When Sn2Te3 in R-3m (+3.6% biaxial strain in the (0001) plane, other dimensions held) is calculated with DFT (r2SCAN), the electronic density of states near the Fermi level (within about 0.2 eV) is 0.546 states/eV per atom.
When rhombohedral Pb3Hg2Te5 in R-3m is calculated with TASK, the electronic density of states near the Fermi level (within about 0.2 eV) is 0.130 states/eV per atom.
When tetragonal Ir3Pd5 in P4/mmm is calculated with DFT-PBEsol, the electronic density of states near the Fermi level (within about 0.2 eV) is 1.559 states/eV per atom.
We ran DFT-PBEsol on MoPtPdCu in F-43m and found that its electronic density of states near the Fermi level (within about 0.2 eV) is 1.097 states/eV per atom and its mean Fermi velocity ⟨vF⟩ is 2.264 10⁵ m/s.
When monoclinic Pd4PtSe in C2/m (lattice fixed to that of Pd4PtTe) is calculated with DFT-PBEsol, the electronic density of states near the Fermi level (within about 0.2 eV) is 1.190 states/eV per atom.
When monoclinic ordered CuVSe1.5S1.5 in Pm (uniaxial strain ε = -1.5% along [001]) is calculated with optB88-vdW, the electronic density of states near the Fermi level (within about 0.2 eV) is 0.574 states/eV per atom.
When monoclinic MnGeTe4 in C2/m is calculated with DFT (r2SCAN), the electronic density of states near the Fermi level (within about 0.2 eV) is 0.509 states/eV per atom, the degree of spin polarisation around EF is 18.52 % and the max. atomic spin moment ms is 3.572 μ_B.
We ran vdW-DF-C09 on tetragonal ordered Hf0.5Zr0.5Si in P4/mmm and found that its electronic density of states near the Fermi level (within about 0.2 eV) is 0.236 states/eV per atom and its mean Fermi velocity ⟨vF⟩ is 3.854 10⁵ m/s.
We ran DFT (r2SCAN) on MnPtCu2 in P4/mmm (at 5 GPa) and found that its electronic density of states near the Fermi level (within about 0.2 eV) is 0.207 states/eV per atom, its mean Fermi velocity ⟨vF⟩ is 7.529 10⁵ m/s, its degree of spin polarisation around EF is -11.47 %, its max. atomic spin moment ms is 4.132 μ_B and its orbital moment of the most magnetic element is 0.013 μ_B.
When tetragonal Sr2InBi5 in I4/mmm (relaxed from I4/mmm) is calculated with rMS-RPBEl, the electronic density of states near the Fermi level (within about 0.2 eV) is 0.555 states/eV per atom.
We ran hybrid DFT (HSE06) on alpha-MoB (uniaxial strain ∥ [001]: -4.5%, transverse dimensions constant) and found that its electronic density of states near the Fermi level (within about 0.2 eV) is 0.264 states/eV per atom, its strain-induced change in total energy is 44.22 meV atom⁻¹ and its σ_uniaxial (tensile > 0) is -32.88 GPa.
When hexagonal Hf3Zr3CoSb2 in P-62m is calculated with DFT-PBEsol, the electronic density of states near the Fermi level (within about 0.2 eV) is 0.752 states/eV per atom.